First-principles data

W3SeS5, atomically thin sheet
functional: HSE06
remark: doubtful
electron affinity χ: 3.39 eV

KLaTiO4 (P4/nmm), (100) surface, 3.8 Å film
functional: PBEsol
⟨dNN⟩: 2.060 Å
vertical distance between the film's topmost and bottommost nuclei: 4.198 Å
minimum distance between any two atoms: 1.717 Å

(1 0 0)-oriented orthorhombic VNbO4 surface (Imm2), 7.9 Å thick
functional: SevenNet-l3i5 (machine-learned potential)
surface energy per unit area: 0.44 J m⁻²

rhombohedral PdPtSTe (R3m), atomically thin sheet, layer number N = 1
functional: optB88-vdW
density of states within about 0.2 eV of the Fermi energy: 0.681 states/eV per atom

SiP, atomically thin sheet
functional: PBE+D3(BJ)
ionization energy: 5.83 eV

VNbSe4 (P21/c)
functional: PBEsol
magnetic moment: 0.26 μB/atom

Ni2TlS2, (101)-cut slab, thickness t ≈ 7 Å
functional: PBE
density of states within about 0.2 eV of the Fermi energy: 0.921 states/eV per atom

orthorhombic YScInN3 (Imm2)
functional: PBE
formation energy: -1.07 eV atom⁻¹

(11-20)-oriented wurtzite MgTe surface, 6.9 Å thick
functional: PET-OMAD-S+D3(BJ) (machine-learned potential)
surface energy per unit area: 0.53 J m⁻²

Fe3Al (Fm-3m), (110) surface, 6.1 Å film
functional: SevenNet-l3i5 (machine-learned potential)
surface energy per unit area: 1.74 J m⁻²

In2AsP (P-4m2)
functional: PBE+D3(BJ)
Hill-averaged shear modulus GH: 28.00 GPa
VRH Poisson's ratio: 0.296
polycrystalline longitudinal sound velocity: 4.329 km s⁻¹
S-wave velocity of the polycrystalline material: 2.330 km s⁻¹
Debye characteristic temperature from elastic data: 258.1 K

(1 0 0)-oriented orthorhombic Zr3RhCu2 surface (Cmmm), 9.1 Å thick
functional: PBEsol
⟨dNN⟩: 2.684 Å
vertical distance between the film's topmost and bottommost nuclei: 6.979 Å
minimum distance between any two atoms: 2.624 Å

monoclinic Cs3Mg3Br7Cl2 (C2/m)
functional: PBEsol
hole effective mass (harmonic mean over directions): 1.210 m0
mixing energy relative to CsMgCl3 and CsMgBr3 in the R-3m structure: 2.904 meV/atom

(11-20)-oriented rhombohedral Cs2FI surface (R-3m), 4.8 Å thick
functional: SevenNet-0 (machine-learned potential)
surface energy per unit area: 0.05 J m⁻²

trigonal LiCaP (P31m), neutral vacancy on the phosphorus sublattice (VP) (next to 3 Ca and 6 Li), periodic cell with 27 atoms
functional: TPSS
net spin magnetization integrated over the cell: 1 Bohr magnetons
largest single-site spin moment (m_max): 0.040 Bohr magnetons

(1 1 0)-oriented cubic Li3As surface (Fm-3m), 19.5 Å thick
functional: HSE03
ionization energy: 4.25 eV

(1 1 0)-oriented orthorhombic BaZnF4 surface (Cmc2_1), 8.0 Å thick
functional: PBEsol
surface energy per unit area: 0.51 J m⁻²

tetragonal BaSrHf2O6 (I-42m)
functional: PBE
calculated lowest direct band-gap energy E_dir: 3.996 eV

CoHf, (110)-cut slab, thickness t ≈ 9 Å
functional: PBEsol
unit cell dimension a: 3.111 Å
lattice parameter b: 4.399 Å
⟨dNN⟩: 2.562 Å
height difference Δz between the highest and lowest atoms: 6.625 Å

SiS2, indium dopant on a silicon site (InSi) in a sheet, 1/8 substitution
functional: HSEsol
remark: doubtful
ionization energy: 7.15 eV

AlWCN (P3m1), (11-20) surface, 9.4 Å film
functional: PBE
surface energy per unit area: 1.67 J m⁻²

trigonal Si2SnGe (P31m)
functional: PET-MAD-S 1.6 (machine-learned potential)
elastic tensor component C44: 32.41 GPa
VRH Poisson's ratio: 0.254
Vickers hardness HV from an empirical formula: 6.030 GPa
polycrystalline longitudinal sound velocity: 5.341 km s⁻¹
S-wave velocity of the polycrystalline material: 3.067 km s⁻¹
Debye characteristic temperature from elastic data: 350.6 K

Ti2Cl3Br3, lead dopant on a titanium site (PbTi) in a sheet, 1/8 substitution
functional: RPBE
calculated HOMO-LUMO energy gap ΔEHL: 0.000 eV

silver subfluoride (Ag2F), (11-20) surface, 7.4 Å thick
functional: LDA
remark: doubtful: it includes the strain energy of another functional's geometry
surface energy per unit area: 0.98 J m⁻²

Ge2PBr (Pmn21)
functional: LDA
hole effective mass (harmonic mean over directions): 0.407 m0

trigonal Y3C2Br (P-3m1)
functional: LDA
formation energy: -0.94 eV atom⁻¹

orthorhombic ScPb2TaO6 (Amm2), copper dopant on a lead site (CuPb), 1/8 substitution
functional: r2SCANh
calculated HOMO-LUMO energy gap ΔEHL: 2.363 eV
net spin magnetization integrated over the cell: 1 Bohr magnetons
largest single-site spin moment (m_max): 0.686 Bohr magnetons

(0 1 0)-oriented orthorhombic Al3AsSb2 surface (Imm2), 19.0 Å thick
functional: PBE0@PBE
calculated band gap Eg: 1.75 eV

(1 0 0)-oriented orthorhombic Ni2GaSb surface (Pmn2_1), 7.3 Å thick
functional: PBEsol
calculated band gap Eg: 0.00 eV

monoclinic Sb2S3 (C2/m), atomically thin sheet, 2 layers thick
functional: HSE06@PBE
calculated lowest direct band-gap energy E_dir: 1.710 eV
experimental value: bulk Sb2S3 (Pnma): smallest direct gap 1.72 eV (single crystal, optical absorption)

trigonal Ga2Al4PAs5 (P3m1)
functional: PET-OMat-S (machine-learned potential)
elastic tensor component C44: 36.12 GPa

Si2CGe (R3m), (11-20) surface, 3.6 Å film
functional: PBE
calculated band gap Eg: 0.88 eV